EAM (force field) predicts that CoPdPt3Ni4 (Fmm2) has a bulk modulus B of 205 GPa.